compound	system	method	remark	result
amorphous indium gallium oxide with an atomic In:Ga ratio of 2:1	48 In atoms, defect-free, quenched sample 3	r2SCAN with semicore states	such values missed their lab check, which had only other elements; a learned potential made the glass	average magnitude of the ¹¹⁵In quadrupole coupling constant C_Q over all In atoms 208 MHz; mean absolute ¹¹⁵In quadrupolar coupling constant C_Q over the 17 sites coordinated by 5 O atoms 248 MHz; mean absolute ¹¹⁵In quadrupolar coupling constant C_Q over the 30 sites coordinated by 6 O atoms 187 MHz
amorphous In-Ga-Zn oxide (In:Ga:Zn = 5:1:3)	defect-free	HSE06 on r2SCAN geometries	such values missed their lab check, which had only other elements; a learned potential made the glass	site-averaged absolute QCC (C_Q) of In-115, mean across 6 quenched structures 208 MHz; average magnitude of the ¹¹⁵In quadrupole coupling constant C_Q, lowest of 6 melt-quenched structures 187 MHz; average absolute indium-115 quadrupole coupling constant C_Q (largest of 6 quenched samples) 218 MHz; 1σ configurational spread of the mean ¹¹⁵In quadrupole coupling magnitude C_Q among 6 quenched configurations 11 MHz
amorphous phase of In-Ga-Zn-O with 5:1:6 cation stoichiometry	30 In atoms, defect-free, quenched sample 7	LAK on r2SCAN geometries	such values missed their lab check, which had only other elements; a learned potential made the glass	average magnitude of the ¹¹⁵In quadrupole coupling constant C_Q over all In atoms 191 MHz; mean absolute ¹¹⁵In quadrupolar coupling constant C_Q over the 15 sites coordinated by 5 O atoms 208 MHz; mean absolute ¹¹⁵In quadrupolar coupling constant C_Q over the 13 sites coordinated by 6 O atoms 169 MHz